Simulation summary

Compound, Symmetry, System, Functional, Remark, Result
titanium silicate model compound Si(OH)3-OTi(OH)3 undergoing H3PO4-facilitated Si–O hydrolysis in water, -, "3 additional explicit water molecules, 1 M etchant, associative pathway, not the lowest path found", r²SCAN-D4/SMD//B3LYP-D4, "this method missed its lab check; the metal has fewer neighbors than in many solids, so may react far more easily than its film; the metal may hold too few waters; forms with a further bridge, which can be much lower, were left out", "effective activation Gibbs energy at 25 °C (maximum rise above the lowest preceding minimum, reactants included) 77.7 kJ/mol"
Cu at the Rh(111)/β-Si3N4(0001) coincidence interface, -, "solute coverage 1 atom per 1.56 nm², 25:3 coincidence cell, 30° rotation, Si3N4 strained 2% and 2%", PBEsol, "the same calculation in r2SCAN missed its lab check; an idealized interface, with no sites tried inside the Si3N4", "Rice-Wang change in work of separation per solute atom, solute on the Rh fracture surface (negative if embrittling) 0.18 eV"
4-layer WS2 with AbA BcB CaC BcB stacking, -, "sites labeled bottom to top, uppercase for anions and lowercase for cations", LDA, not checked against measurements, vdW gap d_vdW between layers 1 and 2 from the bottom (atomic plane to atomic plane) 2.936 Å; vdW gap d_vdW between layers 2 and 3 from the bottom (atomic plane to atomic plane) 2.940 Å; vdW gap d_vdW between layers 3 and 4 from the bottom (atomic plane to atomic plane) 2.936 Å
Al-O bond-breaking reaction in wet etching of Al silicate by aqueous HBr (cluster model Al(OH)2(H2O)-OSi(OH)3), -, "with 3 extra waters treated explicitly, 1 mol L⁻¹ preassembled etchant, metal first coordinates the incoming group", LC-ωPBE-D3(BJ)/SMD//B3LYP-D4, "this method missed its lab check; includes the metal's uptake of water; the metal may hold too few waters; forms with a further bridge, which can be much lower, were left out", "free energy of the pre-reaction complex with respect to the isolated reactants at 25 °C -31.5 kJ/mol; G_rel of the 1st TS (Al–Br formation with 3-fold H transfer, 25 °C, separated reactants as reference) 9.3 kJ/mol; Gibbs free energy change from the separated reactants to the bond-intact intermediate bearing a new non-water ligand on the metal center at 25 °C 12.6 kJ/mol; relative free energy of TS2 at 25 °C (Al-O cleavage, separated reactants taken as zero) 27.4 kJ/mol; free energy of the product complex with respect to the isolated reactants at 25 °C 3.8 kJ/mol"
"(Mg, Hf)-codoped w-AlN with Mg on 16.7% and Hf on 16.7% of cation sites", -, "(0001) thin film under +2% biaxial strain, one quasirandom Al32Mg8Hf8N48 supercell", r²SCAN+rVV10, -, mean atomic charge of Al from Bader analysis 2.49 e; mean atomic charge of Mg from Bader analysis 1.70 e; mean atomic charge of Hf from Bader analysis 2.34 e; mean atomic charge of N from Bader analysis -2.33 e
C14 MoBe2, P6_3/mmc, geometry optimized at the r²SCAN level, HSE06, -, areal ballistic conductance for transport normal to the (0001) plane 0.539 ×10¹⁵ S/m²; areal ballistic conductance for transport normal to the (10-10) plane 0.403 ×10¹⁵ S/m²; areal ballistic conductance for transport normal to the (11-20) plane 0.415 ×10¹⁵ S/m²; areal ballistic conductance for transport normal to the (10-11) plane 0.443 ×10¹⁵ S/m²
the gas-phase dissociative ionization e⁻ + Ru(CO)(NH3) → Ru(NH3)⁺ + CO + 2 e⁻, -, -, B2GP-PLYP-D3(BJ)//ωB97X-D3(BJ), not checked against measurements, 0 K thermochemical threshold energy 8.65 eV
Ga2O3 in the amorphous state, -, "H atom (of a hydroxyl; nearest O at 1.003 and 1.59 Å; its O has Ga at 1.84 Å (which has 4 O), Ga at 2.10 Å (5 O)) at interstitial H (charge -1; as a hydroxyl; nearest metals Ga at 2.5 Å, Ga at 2.5 Å, Ga at 2.8 Å, Ga at 3.0 Å and Ga at 3.0 Å)", HSE06 on r²SCAN geometries, "such values missed their lab check, which had only other elements; a learned potential made the glass; metals trap two of the electrons, and in HSE06 such forms are almost never as stable as charge +1; includes a lasting rearrangement of the glass", ²H NMR quadrupolar coupling parameter C_Q 0.187 MHz; electric-field-gradient (EFG) asymmetry η 0.10
"loss of one H atom from adsorbed CH3CHCH to the surface, forming CH2CHCH* and H*, on Si-terminated CoSi2(111)", -, -, rev-vdW-DF2, -, "length of the breaking C-H bond in the transition state 1.57 Å; absolute value of the transition-state imaginary frequency, frozen slab 1124 1/cm; transition-state net Bader charge of the adsorbate -0.90 e; ΔE_ZPE‡ for the forward reaction -0.20 eV"
"breakup of surface-bound SiH2Cl2 into surface-bound SiHCl2 and H fragments on (021)-oriented, Si-terminated C49 TiSi2 (crystal axes chosen so that a < c < b)", -, -, r²SCAN+rVV10//rev-vdW-DF2, not checked against measurements, "reaction energy E_rxn, non-interacting separate adsorbates -1.17 eV"
bare TiN(100) surface, -, "reaction Mo(cht)(CO)3 → Mo(cht)(CO)2* + CO* (Mo(cht)(CO)3 = tricarbonyl(cycloheptatriene)molybdenum), surface cell area 1.16 nm²", RPBE//r²SCAN+rVV10, r2SCAN+rVV10 missed its lab check on barriers, "transition-state level, with the zero of energy at the separated reactants 1.39 eV"
rhombohedral YOF, R-3m, "N interstitial defect (N(i)), dopant-favourable growth limit, μ_N − μ_N(elemental) = -1.03 eV", r²SCAN with HSE06 band edges, a lower state may be missing; not checked against measurements, "E_f(q = +2, E_F = E_VBM) 1.08 eV; E_f(q = +1, E_F = E_VBM) 3.04 eV; E_f(q = 0, E_F = E_VBM) 5.88 eV; E_f(q = -1, E_F = E_VBM) 8.59 eV; E_f(q = -2, E_F = E_VBM) 12.93 eV; defect formation energy with E_F halfway between the VBM and CBM 5.27 eV"
"metal-insulator-metal stack (monoclinic HfO2(001), Ti3AlC(001) electrodes)", -, O atom (bonded to 3 Hf at 2.06 to 2.22 Å; 3.0 Å from the defect's centre; 3.2 Å into the monoclinic HfO2(001) from the electrode's outer plane) at interstitial O (2.1 Å into the monoclinic HfO2(001) from the electrode's outer plane) in a stack, LAK ΔSCF on r²SCAN geometries, atoms' shifts narrowly missed their lab check; one small model of the interface; includes a wider rearrangement of the stack; the stack's own moments are left out; the oxide's binding energies are probably too high, "O 1s binding energy relative to the Fermi level, calibrated to one measured line 531.28 eV"
amorphous Ga-Zn oxide (Ga:Zn = 1:1), -, "O atom (bonded to 1 Ga and 2 Zn; 2.64 Å from the defect) at an O vacancy (charge 0; the missing O was bonded to 2 Ga and 1 Zn; nearest metals Ga at 1.4 Å, Zn at 1.8 Å, Ga at 2.1 Å, Ga at 3.3 Å and Zn at 3.3 Å)", HSE06 on r²SCAN geometries, such values missed their lab check; a learned potential made the glass, electric quadrupole coupling constant C_Q of the O-17 nucleus 4.76 MHz
GaMe adsorbed on bare Cu(111), -, "adsorbed as the whole molecule, 1.14 per square nanometre", vdW-DF2, -, shortest bond from adsorbate Ga to surface Cu 2.50 Å
BHCl2/W(110), -, -, rev-vdW-DF2, this method missed its lab check, "adsorbate binding energy (negative = attractive) -2.47 eV; energy of formation from HCl(g), BH3(g) and H2(g) -4.25 eV"
reaction Cu(hfac)2* → Cu(CF3C(O)CC(CF3)O)(hfac)* + H* on Al-terminated θ-CuAl2(001) precovered with 3.8 C2H5 per nm², -, "1.83 nm² cell, hfac: hexafluoroacetylacetonate", rev-vdW-DF2, "this method missed its lab check on clean surfaces' barriers; the barrier may be too high, as the path starts above the reactants' lowest state; the layer rearranges into a higher form than its reference, and a lower one may exist; it binds differently on the clean surface", ΔE_TS relative to the clean surface (gas-phase reference for both) 1.92 eV
amorphous Si3N4 with surface densities of 4.3 NH2 and 4.3 NH per nm², -, "RuO4 adsorbed on a full inhibitor layer of benzotriazole (bound by benzotriazole + NH2* → C6H4N3* + NH3; 3.4 per nm²), less one molecule per cell,, 1.16 nm² periodic slab, gas held at 10 Pa", transition-state theory on r²SCAN+rVV10, not checked against measurements; one patch of a glass that a learned potential made; the slab has a lower form; with estimated vibrations, "lg θ_eq for molecular adsorption at 250 °C, with no reactions considered -5.5"
two-atom system of uncharged K and Ag in free space, -, "CM-frame energies, classical scattering off the repulsive wall of the lowest electronic state found", scalar-relativistic MP2, not checked against measurements, momentum-transfer cross section at 100 eV 4.07 Å²; momentum-transfer cross section at 300 eV 2.48 Å²; momentum-transfer cross section at 1000 eV 1.35 Å²; momentum-transfer cross section at 3000 eV 0.667 Å²
the gas-phase reaction RhF → Rh + F, -, -, a collision-limit estimate on ωB97M(2)//PBE0-D3(BJ), not checked against measurements; spin-orbit coupling is treated only roughly; a ground state's spin is unsure; the program warned about an electronic state, upper-limit estimate of log10(k_∞ / s⁻¹) at T = 200 °C -30.8; upper-limit estimate of log10(k_∞ / s⁻¹) at T = 300 °C -22.7; upper-limit estimate of log10(k_∞ / s⁻¹) at T = 400 °C -17.1
cubic C, Fd-3m, "coherent twin boundary with (111) as the twin plane, ε_∥ = −2% (biaxial, in-plane, tension positive)", r2SCAN, not checked against measurements, fault energy per unit area 60.3 mJ/m²
wurtzite Al0.75Sc0.25N with Ga on 33.3% of the cation sites, -, "stress-free, one quasi-random Al20Ga16Sc12N48 cell", r²SCAN+rVV10, -, mean atomic charge of Al from Bader analysis 2.49 e; mean atomic charge of Ga from Bader analysis 1.65 e; mean atomic charge of Sc from Bader analysis 1.89 e; mean atomic charge of N from Bader analysis -2.06 e
a-WO3 surface (4.1 OH nm⁻²) representing the native oxide of tungsten, -, "reaction Hf(OiPr)4 → Hf(OiPr)3* + OiPr* (Hf(OiPr)4 = tetraisopropoxohafnium), surface cell area 1.46 nm²", r²SCAN+rVV10, one patch of a glass that a learned potential made, q_Bader of the reacting W atom at the transition state 3.11 e; q_Bader of the reacting Hf atom at the transition state 2.63 e
surface reaction SiHI_ads → SiH_ads + I_ads on NiSi(010) terminated by both Ni and Si atoms (axis convention b < a < c), -, -, rev-vdW-DF2, not checked against measurements, "reaction energy E_rxn, non-interacting separate adsorbates -0.34 eV"
OH-terminated amorphous SiO2 (4.1 OH nm⁻²), -, "reaction O-H* + Ru(cymene)(chd) → O-Ru(cymene)(chd·H)* (Ru(cymene)(chd) = (1,3-cyclohexadiene)(p-cymene)ruthenium), 1.45 nm² periodic slab, gas held at 10 Pa", transition-state theory on HSE06-D3(BJ)//r²SCAN+rVV10, r2SCAN+rVV10 missed its lab check on sticking probabilities; a lower path may exist; one patch of a glass that a learned potential made; the saddle may be that of another motion; the slab has a lower form, "activation energy of the reaction from the adsorbed state, from the local Arrhenius slope at 250 °C 0.73 eV; log10 of the first-order rate constant for reaction of the adsorbed species, in s⁻¹, at 250 °C 5.0; log10 of the reverse rate constant in s⁻¹ at 250 °C 8.4; log10 of the site-normalised forward rate (s⁻¹) at 250 °C, reverse step neglected 2.0"
reaction SiF* → F* + Si* on Si-terminated MnP-type RhSi(011) (axes b < a < c), -, -, harmonic transition-state theory on r²SCAN+rVV10//rev-vdW-DF2, the same calculation in rev-vdW-DF2 missed its lab check on barriers, "base-10 logarithm of the forward reaction rate constant in s⁻¹ at 200 °C 4.4; base-10 logarithm of the forward reaction rate constant in s⁻¹ at 300 °C 5.9; base-10 logarithm of the forward reaction rate constant in s⁻¹ at 400 °C 6.9; log₁₀(k_−1/s⁻¹), reverse step, per site with θ = 1 for each reacting adsorbate, T = 300 °C 3.0"
aqueous half-reaction [Fe(H3SiO4)(H2O)5]²⁺ + e⁻ ⇌ [Fe(H3SiO4)(H2O)5]⁺, -, "ligand, in any protonation state: silicate", PBE0-D3(BJ)/SMD//B3LYP-D4 with no outer waters and a literature proton hydration energy, the same calculation in ωB97M-V/SMD missed its lab check; the method's mean absolute error on like measurements is 0.38 V, E⁰ vs. standard hydrogen electrode 0.91 V
gas-phase reaction Hf(vinyl)Cl3 → HfHCl3 + C2H2, -, -, CCSD(T)//PBE0-D3(BJ), not checked against measurements, enthalpy change of the reaction at 298 K 187.2 kJ/mol
gaseous AlCl(NSi2H6), -, name: chloro(disilylamido)aluminium, ωB97M-V//ωB97X-D3(BJ), not checked against measurements, adiabatic electron affinity 2.32 eV
Ca-doped polar orthorhombic Hf0.5Zr0.5O2 (Pca2₁) with Ca on 3.12% of cation sites and charge-compensating vacancies on 1.56% of O sites, -, "(001) film with ε_xx = ε_yy = -1% in the film plane, one Zr16Hf15CaO63 SQS supercell, homogeneous reversal, former spacer layers carrying the polarization afterwards and former polar layers acting as spacers", PBEsol, the same calculation in r2SCAN+rVV10 missed its lab check; real films switch at far lower fields, "E_c (intrinsic, max. path slope, forward) 10.4 MV/cm; intrinsic coercive field from the maximum slope of the switching path, backward 9.4 MV/cm"
A-type La2O3, -, "oxygen–lanthanum divacancy (V(O)–V(La)), lowest-energy configuration for each charge state", r2SCAN, the supercell may bias an open shell's anisotropy; not checked against measurements, "dE_f/dε_∥ ((001) biaxial strain, tension positive, charge state -2, E_F = E_VBM) -118 meV/%; lowest slope of formation energy vs. tensile strain among defect orientations, uniaxial stress along [100], charge -2, Fermi level at the valence band maximum -27 meV/%; strain coefficient of the formation energy (tension positive) for uniaxial loading along [100] with free lateral relaxation, most positive over orientations, charge -2, Fermi level at E_V -14 meV/%"
gas-phase ion-pair formation e⁻ + ZrCp(NMe2)3 → ZrCp(NMe2)2⁺ + NMe2⁻ + e⁻, -, -, B2GP-PLYP-D3(BJ)//ωB97X-D3(BJ), not checked against measurements, 0 K thermochemical threshold energy 8.35 eV